DFT results

| compound | space group | system | functional | remark | result | measured |
|---|---|---|---|---|---|---|
| α-MnTe | P63/mmc | -1% biaxial strain in the (0001) plane | SCAN | - | largest atomic spin magnetic moment 4.144 μ_B | unstrained MnTe (NiAs type, P63/mmc): ordered moment = 5 μB (for Mn) |
| LaO₆Sc₂Y | I4̄2m | +1.5% biaxial strain parallel to (110) | DFT-PBEsol | - | V/N 12.7 Å3/atom | - |
| W4S7Te | P3m1 | +3% uniaxial strain along [11-20], other dimensions held | GFN1-xTB (tight binding) | - | calculated minimum direct energy gap 0.939 eV | - |
| GeN₂Zn | P6̄m2 | in the unit cell of ZnSiN₂ | PBE+D3(BJ) | - | DOS near E_F (about ±0.2 eV) 0.284 states/eV per atom; average band velocity magnitude at E_F 4.137 10⁵ m/s | - |
| MnNi₆Pt₅ | P4/mmm | - | DFT-PBEsol | - | V/N 12.6 Å3/atom | - |
| Al₂GaInN₄ | I4̄ | at p = 7.5 GPa | DFT-PBEsol | without LO-TO splitting | highest phonon wavenumber at q = 0 (without LO–TO splitting) 746 cm^-1 | - |
| S₄SeZn₅ | I4̄m2 | +1.2% biaxial strain parallel to (001) | DFT-r2SCAN | - | CBM effective mass 0.18 mₑ | - |
| C₇NbSi₆ | R3m | - | DFT-PBEsol | doubtful: it includes the strain energy of another functional's geometry | formation energy per atom -0.13 eV per atom | - |